DFT results

Within DFT-r2SCAN, the 12 O atoms (those within 4 Å of the defect) at an O vacancy (charge +2; the missing O was bonded to 2 Ga and 1 Zn; nearest metals Ga at 2.0 Å, Zn at 2.1 Å, Zn at 2.7 Å, Ga at 3.2 Å and Ga at 3.2 Å) in amorphous In-Ga-Zn-O (In:Ga:Zn = 2:3:1) (remark: not checked against measurements; a learned potential made the glass; includes a lasting rearrangement of the glass; without the cell's charged background, about 0.2 eV higher per unit of positive charge) is found to have a mean initial-state O 1s binding-energy shift (relative to the same atoms without the defect) of 0.41 eV.
Within DFT-r2SCAN, the 12 O atoms (those within 4 Å of the defect) at an O vacancy holding one H (charge +1; as H on metal; the missing O was bonded to 2 In and 2 Zn; nearest metals Zn at 1.9 Å, In at 2.0 Å, Zn at 2.3 Å, In at 2.4 Å and Zn at 3.3 Å) in amorphous In-Zn oxide (In:Zn = 1:2) (remark: not checked against measurements; a learned potential made the glass; without the cell's charged background, about 0.2 eV higher per unit of positive charge) is found to have a mean initial-state O 1s binding-energy shift (relative to the same atoms without the defect) of 0.02 eV.
The 14 O atoms (those within 4 Å of the defect) at an O vacancy (charge 0; the missing O was bonded to 2 Ga and 1 Zn; nearest metals Ga at 1.3 Å, Zn at 1.9 Å, Ga at 2.7 Å, Zn at 2.8 Å and In at 3.4 Å) in amorphous In-Ga-Zn-O (In:Ga:Zn = 2:1:2) was studied in DFT-r2SCAN (remark: not checked against measurements; a learned potential made the glass; includes a lasting rearrangement of the glass), where its mean initial-state O 1s binding-energy shift (relative to the same atoms without the defect) equals 0.04 eV.
The 9 O atoms (those within 4 Å of the defect) at interstitial H (charge -1; as H on metal; nearest metals Zn at 1.6 Å, Zn at 1.7 Å, Zn at 2.4 Å, Zn at 2.4 Å and Zn at 3.0 Å) in amorphous Ga-Zn oxide (Ga:Zn = 1:5) was studied in DFT-r2SCAN (remark: not checked against measurements; a learned potential made the glass; usually not the lowest form at this charge; without the cell's charged background, about 0.2 eV higher per unit of positive charge), where its mean initial-state O 1s binding-energy shift (relative to the same atoms without the defect) equals -0.01 eV.
The 10 non-hydroxyl O atoms (those within 4 Å of the defect) at interstitial H (charge +1; as a hydroxyl; nearest metals Zn at 2.5 Å, Zn at 2.5 Å, Zn at 2.6 Å, Ga at 3.1 Å and In at 3.6 Å) in amorphous In-Ga-Zn-O (In:Ga:Zn = 1:3:6) was studied in DFT-r2SCAN (remark: not checked against measurements; a learned potential made the glass; includes a lasting rearrangement of the glass; without the cell's charged background, about 0.2 eV higher per unit of positive charge), where its mean initial-state O 1s binding-energy shift (relative to the same atoms without the defect) equals 0.12 eV.
The 11 O atoms (those within 4 Å of the defect) at an O vacancy (charge 0; the missing O was bonded to 3 Ga; nearest metals Ga at 1.4 Å, Ga at 1.5 Å, Ga at 2.8 Å, Ga at 3.4 Å and Ga at 3.6 Å) in amorphous Ga-Zn oxide (Ga:Zn = 2:1) was studied in DFT-r2SCAN (remark: not checked against measurements; a learned potential made the glass; includes a lasting rearrangement of the glass), where its mean initial-state O 1s binding-energy shift (relative to the same atoms without the defect) equals -0.27 eV.
The 11 non-hydroxyl O atoms (those within 4 Å of the defect) at interstitial H (charge +1; as a hydroxyl; nearest metals In at 2.6 Å, In at 2.7 Å, In at 3.1 Å, In at 3.3 Å and In at 3.4 Å) in amorphous form of In2O3 was studied in DFT-r2SCAN (remark: not checked against measurements; a learned potential made the glass; includes a lasting rearrangement of the glass; without the cell's charged background, about 0.2 eV higher per unit of positive charge), where its mean initial-state O 1s binding-energy shift (relative to the same atoms without the defect) equals -0.04 eV.
Within DFT-r2SCAN, the 15 O atoms (those within 4 Å of the defect) at an O vacancy (charge 0; the missing O was bonded to 2 In and 1 Ga; nearest metals Ga at 1.6 Å, In at 1.7 Å, In at 2.7 Å, In at 2.9 Å and Ga at 3.4 Å) in a-InGaO (In:Ga = 1:2) (remark: not checked against measurements; a learned potential made the glass) is found to have a mean initial-state O 1s binding-energy shift (relative to the same atoms without the defect) of 0.04 eV.